Computed values

(2×1) phase of Cl-covered Ge(001), neutral S atom on Ge's site, 1.28 nm² cell
functional: r²SCAN+rVV10
remark: this method missed its lab check; the dopant has lost some of that site's bonds
ΔE(9→4) between dimer rows, negative when favorable: -0.19 eV

clean Si(001)-2×1, with its top layer of P, neutral S atom on Si's site, 2.36 nm² cell
functional: HSE06-D3(BJ)//r²SCAN+rVV10
remark: r2SCAN+rVV10 missed its lab check; its electronic state is in doubt; may include the trapping of the dopant's carrier; the dopant has lost some of that site's bonds
ΔE(9→4) between dimer rows, negative when favorable: -0.17 eV